| Compound | System | Functional | Remark | Result |
|---|---|---|---|---|
| alpha-Al<sub>2</sub>O<sub>3</sub> | pair made of interstitial O and Y at the Al position, charge -1, spin 1/2, about C1 symmetry, nucleus: O with 3 Al at 1.84 to 2.00 Å and 1 O at 1.86 Å, with the most spin | r²SCAN on HSE06 geometries | this charge is never the stable one | ¹⁷O nuclear quadrupole coupling e²Qq/h -5.89 MHz; Voronoi atomic spin population ρ 0.500 electrons |
| ferroelectric orthorhombic HfO<sub>2</sub> | pair made of interstitial O and interstitial O, charge +1, spin 1/2, about C1 symmetry, nucleus: O with 1 O at 1.43 Å and 2 Hf at 2.07 to 2.11 Å, part of the defect, 2.54 Å from the atom with the most spin | r²SCAN on HSE06 geometries | this charge is never the stable one; the electron may be partly the host's own | ¹⁷O nuclear quadrupole coupling e²Qq/h -17.6 MHz; Voronoi atomic spin population ρ 0.044 electrons |
| monoclinic ZrO<sub>2</sub> | pair made of Cl at the O position and Al at the Zr position, charge +1, spin 1/2, on the O site with 3 Zr at a mean 2.09 Å, about C1 symmetry, nucleus: O with 1 Al at 1.97 Å and 3 Zr at 2.18 to 2.60 Å, 2.65 Å from the atom with the most spin | DD-PBE0 on HSE06 geometries | this charge is never the stable one; the sign means little, as η is near 1 | ¹⁷O nuclear quadrupole coupling e²Qq/h 1.51 MHz |